Calculated properties

[GGA-PBEsol] W_3 cluster on the clean TiN(100) surface, lowest form found, unreacted with the surface (remark: the same calculation in r2SCAN+rVV10 missed its lab check): Eb/n relative to isolated adatoms (positive = attractive) = 1.92 eV, binding energy of one atom to the rest of the adsorbed cluster, relative to an isolated adatom (positive if bound) = 2.67 eV, E_form per atom (vs. bulk metal) = 3.18 eV, average binding energy per atom of the supported cluster, free-atom reference (positive = bound) = 5.97 eV
[GGA-PBEsol] Cu 2-atom cluster on dimerized Si(100)-(2×1) carrying a single F on every dimer atom, lowest form found, including any reaction with the surface (remark: the same calculation in r2SCAN+rVV10 missed its lab check; an atom lies within the surface; includes the cost of raising sunken adatoms to the surface; it reacts with the surface, and a lower structure may well be missing): Eb/n relative to isolated adatoms (positive = attractive) = 0.04 eV